[DFT (PBEsol)] PbMgKCs (space group P21/m), Mg-site Li (Li_{Mg}), 1 in 8 (remark: doubtful: the moment doesn't fit the electron count, so bands are partly filled on this k-mesh): net spin moment of the cell = 0.759 μB, largest spin moment on one atom = 0.086 μB
[r2SCAN+rVV10] Pb3O4 (space group Pbam), V substituting for Pb (site 1 of 2), 1 in 12 (remark: doubtful): net spin moment of the cell = 0.500 μB, largest spin moment on one atom = 0.279 μB
[r2SCAN+rVV10] beta-FeSi2, Fe-site Br (Br_{Fe}) (site 2 of 2), 1 in 16: net spin moment of the cell = 1 μB, largest spin moment on one atom = 0.508 μB
[DFT (PBEsol)] CaCr2O6 (space group C2/m), Y substituting for Ca, 1 in 4: net spin moment of the cell = 9 μB, largest spin moment on one atom = 1.167 μB
[LDA+U] CaCu3Sn4O12 (space group Im-3), Se substituting for O, 1 in 24: net spin moment of the cell = 6 μB, largest spin moment on one atom = 0.637 μB
[DFT (PBEsol)] BaOsCoO6 (space group P312), neutral Ba interstitial, 27-atom cell (remark: doubtful: the moment doesn't fit the electron count, so bands are partly filled on this k-mesh): net spin moment of the cell = 0.852 μB, largest spin moment on one atom = 0.178 μB
[MS-B86bl] VLi3OF5 (space group P1), neutral Li monovacancy (v_{Li}) (site 1 of 3), 30-atom cell: net spin moment of the cell = 1.999 μB, largest spin moment on one atom = 0.779 μB
[DFT (PBEsol)] L12 Fe3Pt (space group Pm-3m), Pd substituting for Fe, 1 in 24 (remark: doubtful): net spin moment of the cell = 63.19 μB
[r2SCAN meta-GGA] wolframite-type ScTaO4 (space group P2/c), Re substituting for Sc, 1 in 4: net spin moment of the cell = 2 μB
[HSE06 hybrid DFT] KMnCl3 (space group I4/mcm), neutral Cl vacancy (2-fold site), 30-atom cell (remark: doubtful): net spin moment of the cell = 0.000 μB, largest spin moment on one atom = 4.505 μB
[r2SCAN+D3(BJ)-ATM] AlSCl (space group P21/m), neutral interstitial Cl (Cl_{i}), 48-atom cell (remark: doubtful): net spin moment of the cell = 0.000 μB, largest spin moment on one atom = 0.000 μB
[DFT (PBEsol)] AlCuCoTa (space group F-43m), Co-site Mn (Mn_{Co}), 1 in 8 (remark: doubtful: the moment doesn't fit the electron count, so bands are partly filled on this k-mesh): net spin moment of the cell = 1.431 μB, largest spin moment on one atom = 0.436 μB
[r2SCAN meta-GGA] NiPdCo2 (space group P-6m2), neutral C in an interstitial position (C_{i}), 36-atom cell (remark: doubtful): net spin moment of the cell = 42.66 μB
[r2SCAN meta-GGA] HfCa6S8 (space group Fm-3m), neutral Ca monovacancy (V_{Ca}), 30-atom cell (remark: doubtful: the moment doesn't fit the electron count, so bands are partly filled on this k-mesh): net spin moment of the cell = 1.333 μB, largest spin moment on one atom = 0.136 μB
[DFT (PBEsol)] Mg3Se2Te (space group Cc), Se-site Sb (Sb_{Se}) (site 1 of 2), 1 in 16: net spin moment of the cell = 1 μB, largest spin moment on one atom = 0.300 μB
[DFT (PBEsol)] V3GaO8 (space group P1), P substituting for O (site 6 of 8), 1 in 24 (remark: doubtful: the moment doesn't fit the electron count, so bands are partly filled on this k-mesh): net spin moment of the cell = 4.778 μB, largest spin moment on one atom = 0.744 μB